Calculated properties

Within r²SCAN, hexagonal GaN (P63mc) with Sn substituting for 6.25% of the N atoms (2.7×10²¹ cm⁻³) (neutral dopants in a periodic supercell, lattice constants fixed at the undoped r2SCAN values, 3m site symmetry) (remark: not checked against measurements) is found to have an average Sn nearest-neighbor distance of 2.314 Å, a distance from Sn to its closest neighboring atom of 2.307 Å, a longest Sn nearest-neighbor bond length of 2.316 Å, an off-site displacement of the tin atom of 0.23 Å and an average distance from the original host atom to its nearest neighbors before substitution of 1.948 Å.
Within r²SCAN, InSb (F-43m) with Sn on 3.12% of the Sb sites (4.5×10²⁰ cm⁻³) (periodic array of neutral dopants, at the undoped r2SCAN+rVV10 lattice, site symmetry -43m) (remark: not checked against measurements) is found to have an average Sn nearest-neighbor distance of 2.770 Å, an off-site displacement of the tin atom of 0.00 Å and an average distance from the original host atom to its nearest neighbors before substitution of 2.824 Å.
BP (space group F-43m) doped with Sn to 1.3×10²¹ cm⁻³ (3.12% substitution of B) (neutral dopants in a periodic supercell, lattice constants fixed at the undoped r2SCAN values, -43m site symmetry) was studied in r²SCAN (remark: not checked against measurements), where its average Sn nearest-neighbor distance equals 2.321 Å, its off-site displacement of the tin atom equals 0.00 Å and its average distance from the original host atom to its nearest neighbors before substitution equals 1.964 Å.
AlAs (F-43m) with Sn on 6.25% of the Al sites (1.4×10²¹ cm⁻³) (periodic array of neutral dopants, at the undoped r2SCAN lattice, site symmetry -43m) was studied in r²SCAN (remark: not checked against measurements), where its average Sn nearest-neighbor distance equals 2.636 Å, its off-site displacement of the tin atom equals 0.00 Å and its average distance from the original host atom to its nearest neighbors before substitution equals 2.459 Å.